First-principles data

compound; space group; system; experiment; theory; remark; ρab (phonon-limited, 300 K) [μΩ cm]; c-axis resistivity due to electron-phonon scattering at 300 K [μΩ cm]; electron-phonon coupling constant λ; electron mean free path at 300 K [nm]
LaAl; P63/mmc; -; -; r2SCAN meta-GGA; -; 71.01; 57.03; 0.630; 3.311
Ca-La-Sc compound Ca2LaSc; P4mm; in the unit cell of Ca2LaY; -; DFT (PBEsol); doubtful; 107.8; 117.1; 0.258; 3.207
Ti-Ta-Zn compound TiTaZn4; P4/mmm; -; -; r2SCAN meta-GGA; -; 9.839; 25.38; 0.252; 12.44
rock-salt ZrN; Fm-3m; +1.5% biaxial strain in the (111) plane; "unstrained ZrN (Fm-3m): electron–phonon coupling constant 0.67; unstrained ZrN (rock-salt, Fm-3m): resistivity 13.6 μΩ cm (bulk, approximate)"; r2SCAN meta-GGA; -; 16.00; 15.84; 0.873; 4.481
Sr-La-Al compound Sr2LaAl9; R-3m; in the unit cell of Ca2LaAl9; -; r2SCAN meta-GGA; -; 28.40; 37.60; 0.424; 7.351
Ca-Rh-Ga compound CaRh3Ga2; P6/mmm; -; -; DFT (PBEsol); -; 75.35; 8.569; 0.985; 7.027
lanthanum cobalt germanide LaCo2Ge2; I4/mmm; -; -; DFT (PBEsol); -; 30.11; 12.38; 0.241; 7.258
La2AsSe; R-3m; -; -; r2SCAN meta-GGA; -; 19.39; 19.70; 0.251; 10.08